* Ca₂N, (11-20) film, around 9 angstroms thick, outermost calcium swapped out for barium: r²SCAN electronic density of states near the Fermi level (within about 0.2 eV) 0.322 states/eV per atom
* Hf₂CN in P4/mmm: AM05 electronic density of states near the Fermi level (within about 0.2 eV) 0.216 states/eV per atom, Fermi velocity averaged over the Fermi surface 9.061 10⁵ m/s
* AgAl₃ in R3̄m, (0 1 0) face, 8.7 Å thick: vdW-DF-C09 electronic density of states near the Fermi level (within about 0.2 eV) 0.356 states/eV per atom
* FeB-type ZrGe, (1 0 0) face, 14.2 Å thick: PBEsol electronic density of states near the Fermi level (within about 0.2 eV) 0.522 states/eV per atom
* 2H-Ag, (112̄0) face, 8.8 Å thick: SCC-DFTB (tight binding) electronic density of states near the Fermi level (within about 0.2 eV) 0.263 states/eV per atom
* NiZnSn₂, (10-10) film, thickness ≈ 7 Å: vdW-DF-C09 electronic density of states near the Fermi level (within about 0.2 eV) 0.617 states/eV per atom
* MoRu₃ in P6₃/mmc: PBEsol electronic density of states near the Fermi level (within about 0.2 eV) 0.979 states/eV per atom
* TaWN₂ in P6̄m2: PBEsol electronic density of states near the Fermi level (within about 0.2 eV) 0.397 states/eV per atom, Fermi velocity averaged over the Fermi surface 5.843 10⁵ m/s
* CeAgSb2 in P4/nmm, (100) surface, 4.4 Å film: r²SCAN electronic density of states near the Fermi level (within about 0.2 eV) 0.366 states/eV per atom, largest local magnetic moment (spin contribution) 0.994 μ_B
* Ti₂ZrCN₂ in I4/mmm, (1 1 0) face, 6.6 Å thick: PBEsol electronic density of states near the Fermi level (within about 0.2 eV) 0.284 states/eV per atom
* CsCl-type CoFe: PW91 electronic density of states near the Fermi level (within about 0.2 eV) 0.734 states/eV per atom, electron spin polarization in an energy window around EF -63.12 %, largest local magnetic moment (spin contribution) 2.741 μ_B; vs measured: ordered moment = 2.9 μB (for Fe, ordered alloy, neutron diffraction and magnetometer)
* Mo3ReS5Te3 in Cm, sheet, 1 layer: PBEsol electronic density of states near the Fermi level (within about 0.2 eV) 0.449 states/eV per atom
* ThPb in R3̄m, (112̄0) face, 3.5 Å thick: r²SCAN+SOC electronic density of states near the Fermi level (within about 0.2 eV) 0.612 states/eV per atom
* δ-WN in P-6m2, (11-20) surface, 8.5 Å film: r²SCAN electronic density of states near the Fermi level (within about 0.2 eV) 0.456 states/eV per atom
* NiAl, (110) film, thickness ≈ 14 Å: PBEsol electronic density of states near the Fermi level (within about 0.2 eV) 0.496 states/eV per atom
* CuSe in P63/mmc, (10-10) surface, 10.1 Å film: PBEsol electronic density of states near the Fermi level (within about 0.2 eV) 0.771 states/eV per atom